Computed values

Crystal, Space group, Theory, Remark, Directional harmonic mean hole mass ⟨1/m_h*⟩⁻¹ [m_0], Hill-averaged Poisson ratio
GaAsO4, I-4, DFT-PBEsol, doubtful, 3.530, 0.253